Simulation summary

[HSE06] TlSnF3 (space group No. 7): calculated band gap = 3.8 eV
[r²SCAN] B2CS (space group No. 122): calculated band gap = 1.6 eV
[r²SCAN+rVV10] Sc2OCl (space group No. 164): calculated band gap = 0.0 eV
[HSE06] Ba2Bi2Te2S3 (space group No. 115): calculated band gap = 0.8 eV
[HSE06] PbLuCuS3 (space group No. 160): calculated band gap = 1.7 eV
[PBE] LiCaYMg (space group No. 216): calculated band gap = 0.0 eV
[r²SCAN] Ca5Rh6Ge6 (space group No. 229): calculated band gap = 0.0 eV
[HSEsol] CaBiO2Br (space group No. 11): calculated band gap = 4.5 eV